Ga2GeBr8 in C2/m; r²SCAN+rVV10 shifted to the HSE06 gap; index of refraction along b at a wavelength of 589 nm 2.00; refractive index at 589 nm nearly normal to the ab plane 2.10; n (λ = 589 nm, E at 4° to a) 2.12
MnRbCs2O4 in Imm2; r²SCAN+U shifted to the HSE06 gap; direct absorption edge (α = 1 μm⁻¹) 3.75 eV; calculated absorption onset relative to the band gap 0.01 eV; direct absorption edge (α = 10 μm⁻¹) 3.95 eV; α at 589 nm (direct transitions only) 0.00 per μm; ideal solar cell efficiency for a 0.5 μm thick absorber with direct absorption only 0.4 %
RbSr2Ta3O10 in P4/mmm; r2SCAN; ΔHf -3.2 eV/atom
ordered RhSb0.75As0.25 in Pm; r2SCAN; interband imaginary permittivity ε″ at 0.5 eV 42; interband imaginary permittivity ε″ at 0.75 eV 31; interband imaginary permittivity ε″ at 1 eV 20; interband imaginary permittivity ε″ at 1.25 eV 19; interband imaginary permittivity ε″ at 1.5 eV 19; interband imaginary permittivity ε″ at 2 eV 21